DFT results

ordered Ga1.5Al0.5NP (Amm2) was studied in HSE06, where its theoretical largest eigenvalue gap in the neighborhood of the Fermi level equals 0.377 eV and its theoretical energy gap between occupied and unoccupied states equals 0.377 eV. In experiments on undoped Si3N4 (c (cubic), Fd-3m), the band gap is 4.8 eV. Within LAK, Nb incorporated on the Si sublattice (6-fold site) in gamma-silicon nitride (16.7% Nb) is found to have a theoretical largest eigenvalue gap in the neighborhood of the Fermi level of 0.485 eV and a theoretical energy gap between occupied and unoccupied states of 0.372 eV. Se substituting for S (site 2 of 3) in K3HWOS4 (Pmn21) (1 in 16) was studied in HSE06, where its theoretical largest eigenvalue gap in the neighborhood of the Fermi level equals 3.307 eV and its theoretical energy gap between occupied and unoccupied states equals 3.307 eV. As measured, undoped CdSe (hexagonal, P63mc) has a band gap of 1.7 eV. A neutral Li interstitial in CdSe (R3m) (24-atom cell) was studied in r²SCAN-L, where its theoretical largest eigenvalue gap in the neighborhood of the Fermi level equals 0.857 eV and its theoretical energy gap between occupied and unoccupied states equals 0.000 eV. Within PBEsol, Al2GeTe (I-42d) is found to have a theoretical largest eigenvalue gap in the neighborhood of the Fermi level of 0.982 eV and a theoretical energy gap between occupied and unoccupied states of 0.982 eV. Within HSE06, Si incorporated on the Al sublattice in Rb2LiAlF6 (P-3m1) (1 in 6) is found to have a theoretical largest eigenvalue gap in the neighborhood of the Fermi level of 8.816 eV and a theoretical energy gap between occupied and unoccupied states of 0.000 eV. Within B1WC, ordered In0.5Al0.5As0.25Sb0.75 (Pm) is found to have a theoretical largest eigenvalue gap in the neighborhood of the Fermi level of 0.565 eV and a theoretical energy gap between occupied and unoccupied states of 0.565 eV. Within PBEsol+U+D3(BJ), S incorporated on the O sublattice (site 3 of 4) in K6CuSi2O8 (P-1) (12.5% S) is found to have a theoretical largest eigenvalue gap in the neighborhood of the Fermi level of 1.145 eV and a theoretical energy gap between occupied and unoccupied states of 1.145 eV.